Simulation summary

Task: estimate the r2SCAN+D3(BJ) result for W4S4Te3Se [#8].
Answer: energy of mixing ΔE_mix (reference states: WSSe and WSTe, both in space group P-6m2) 1.544 meV per atom